formula; case; functional; remark; transition level below conduction band (+1/-1) [eV]
F on O's site in amorphous InGaZnO4 of low density (4.75 g/cm³); mean over sites; r2SCAN; "a learned potential made the glass; not checked against measurements; some of its traps are shallow in r2SCAN, and may ionise in a larger cell"; -0.50